Calculations on the reaction C5H14NSi* → CH2* + C4H12NSi* at a full inhibitor layer of (dimethylamino)trimethylsilane (bound by SiMe3(NMe2) → SiC5H14N* + ½ H2; 1.9 per nm²) on bare Ru(0001) (1.57 nm² cell) with transition-state theory on r2SCAN+rVV10 (remark: this method missed its lab check on layers' densities and losses; a lower path may exist; with estimated vibrations) yield an Arrhenius E_a,fwd at 250 °C of 0.24 eV, a log10(A/s⁻¹) for the forward reaction at 250 °C of 12.9, a log10 of the forward rate constant in s⁻¹ at 250 °C of 10.6 and a log10(forward TOF / s⁻¹) at 250 °C, without the back reaction of 10.6.